We ran r2SCAN on Pd2GeSb (P21/c) and found that its formation energy per atom is -0.4 eV atom⁻¹.
When ScRh4Zn8 intermetallic (#139) is calculated with r2SCAN, the formation energy per atom is -0.4 eV atom⁻¹.
When Ca2AuGa3 intermetallic (#25) is calculated with r2SCAN, the formation energy per atom is -0.7 eV atom⁻¹.
We ran r2SCAN on Ti3Cr3Si5 (titanium chromium silicide) (#12) and found that its formation energy per atom is -0.5 eV atom⁻¹.
We ran r2SCAN on KAsOF4 (P21/c) and found that its formation energy per atom is -2.4 eV atom⁻¹.
When CsTcBr6 (cesium technetium bromide) (#12) is calculated with r2SCAN+rVV10, the formation energy per atom is -0.8 eV atom⁻¹.
When MnPtAu2 (I4/mmm) is calculated with r2SCAN, the formation energy per atom is -0.3 eV atom⁻¹.
When Mn2Cr3O12 (manganese chromium oxide) (#14) is calculated with r2SCAN+U, the formation energy per atom is -1.7 eV atom⁻¹.
We ran r2SCAN on CaPt3P (calcium platinum phosphide) (#107) and found that its formation energy per atom is -0.9 eV atom⁻¹.
When Na4Mn3TiS8 (sodium manganese titanium sulfide) (#166) is calculated with r2SCAN, the formation energy per atom is -1.3 eV atom⁻¹.
We ran r2SCAN on Pd21Ge8 (palladium germanide) (#88) and found that its formation energy per atom is -0.5 eV atom⁻¹.
We ran r2SCAN on Ba2Ir3SbO12 (#5) and found that its formation energy per atom is -1.5 eV atom⁻¹.
We ran r2SCAN+rVV10 on Cs2BaCdI6 (cesium barium cadmium iodide) (#225) and found that its formation energy per atom is -1.5 eV atom⁻¹.
We ran r2SCAN on Cr2RhC (R3m) and found that its formation energy per atom is 0.0 eV atom⁻¹.
When TiTaNb2 intermetallic (#123) is calculated with r2SCAN, the formation energy per atom is 0.0 eV atom⁻¹.
When Eu4Pa3O12 (europium protactinium oxide) (#1) is calculated with r2SCAN, the formation energy per atom is -3.7 eV atom⁻¹.
When Fe6Al2B (iron aluminum boride) (#225) is calculated with r2SCAN, the formation energy per atom is -0.1 eV atom⁻¹.
When LiAgBr2 (lithium silver bromide) (#115) is calculated with r2SCAN+rVV10, the formation energy per atom is -1.0 eV atom⁻¹.
When YRuPO (#129) is calculated with r2SCAN, the formation energy per atom is -2.2 eV atom⁻¹.
When Er2RuIn intermetallic (#123) is calculated with r2SCAN, the formation energy per atom is -0.6 eV atom⁻¹.
When Sc2PdPtGa4 (Amm2) is calculated with r2SCAN, the formation energy per atom is -0.9 eV atom⁻¹.
When CaPdAl2 intermetallic (#62) is calculated with r2SCAN, the formation energy per atom is -0.7 eV atom⁻¹.
We ran r2SCAN+rVV10 on Ba8PtO2 (barium platinum oxide) (#12) and found that its formation energy per atom is -1.2 eV atom⁻¹.
We ran r2SCAN on MnZnAl2 intermetallic (#119) and found that its formation energy per atom is -0.2 eV atom⁻¹.
When Sc5Bi2Sb2 (scandium bismuth antimonide) (#64) is calculated with r2SCAN, the formation energy per atom is -0.9 eV atom⁻¹.
When Pd2BiAs (palladium bismuth arsenide) (#14) is calculated with r2SCAN, the formation energy per atom is -0.3 eV atom⁻¹.
We ran r2SCAN on SrPtOsO6 (strontium platinum osmium oxide) (#149) and found that its formation energy per atom is -1.5 eV atom⁻¹.
When La2Ir4Sn3Sb (lanthanum iridium tin antimonide) (#115) is calculated with r2SCAN, the formation energy per atom is -0.7 eV atom⁻¹.
We ran r2SCAN+U+rVV10 on Ni5CoBr12 (nickel cobalt bromide) (#12) and found that its formation energy per atom is -0.7 eV atom⁻¹.
We ran r2SCAN on ordered Hf0.5Zr0.5B2 (#47) and found that its formation energy per atom is -1.1 eV atom⁻¹.
When HgHfS2 (mercury hafnium sulfide) (#156) is calculated with r2SCAN+rVV10, the formation energy per atom is -1.3 eV atom⁻¹.
We ran r2SCAN on ordered SrZr0.25Ti0.75O3 (#123) and found that its formation energy per atom is -3.5 eV atom⁻¹.